First-principles data

At the PBEsol level, orthorhombic Ta₂TiN₃ (tantalum titanium nitride) [Amm2, No. 38] shows a lowest ω_opt(Γ) (< 0 if imaginary) of 130.7 cm⁻¹, a λe-ph of 0.311 and an electronic mean free path ℓ at room temperature of 5.348 nm.